Simulation summary

RPBE gives the coincidence interface of RuAl(110) with Al-terminated α-Al2O3(0001) (matched at 8:5 surface cells, rotated by 0°, Al2O3 strained by 2.3% and 0.3%) (remark: the same calculation in r2SCAN missed its lab check; an idealized interface; a lower structure may exist; the conductor's atoms have changed the termination; the work of separation splits a layer arbitrarily; the interface was relaxed in a higher electronic state; its electronic or magnetic state is unsure) an ideal work of separation, with no transfer of interfacial atoms between the faces of 1.96 J m⁻².

r²SCAN + T-matrix and Boltzmann transport predicts that a substitutional iodine impurity at the arsenic site in ZB GaAs (charge +2, no free-carrier scattering, 1e20 defects/cm³) (remark: this method missed its lab check on dopants that give free carriers; the defect's scattering is probably a little low) has a lattice thermal conductivity (T = 300 K, boundary mean free path Λ_b = 20 nm) of 5.43 W/mK, a lattice thermal conductivity (T = 300 K, boundary mean free path Λ_b = 100 nm) of 9.92 W/mK and a lattice thermal conductivity (T = 300 K, boundary mean free path Λ_b = 1000 nm) of 16.1 W/mK.

detailed balance with unit sticking on r²SCAN+rVV10//rev-vdW-DF2 predicts that AlH2(N,N'-dimethylacetamidinate) adsorbed on Ni(111) (Me-amd: N,N'-dimethylacetamidinate) (remark: the same calculation in rev-vdW-DF2 missed its lab check on binding energies; some starts fell apart, so it may be short-lived) has a log10 of the rate constant for desorption in s⁻¹ at 200 °C of -5.4, a log10 of the rate constant for desorption in s⁻¹ at 300 °C of -1.0 and a log10 of the rate constant for desorption in s⁻¹ at 400 °C of 2.0.

DFT (r2SCAN) predicts that Al (Fm-3m) (in compression along [110], other stresses relaxed) (remark: past the first instability in r2SCAN) has a change in volume when compressed to 25% strain of -8.4 %.